With r2SCAN, we obtain for an O atom (bonded to 2 In and 1 Ga; 3.93 Å from the defect) at an O vacancy holding one H (charge +1; as H on metal; the missing O was bonded to 1 In and 3 Zn; nearest metals Zn at 1.9 Å, Zn at 1.9 Å, Zn at 2.3 Å, In at 2.4 Å and Ga at 3.6 Å) in InGaZnO₄ (amorphous, quench rate = 270 K/ps) (remark: not checked against measurements; a learned potential made the glass; without the cell's charged background, about 0.2 eV higher per unit of positive charge; with the core hole its sign may differ) an O 1s XPS binding energy shift (initial-state approximation) referenced to the mean of all O sites in the defect-free film of 0.16 eV and an initial-state oxygen 1s core-electron binding energy minus that of the same atom without the defect of 0.02 eV.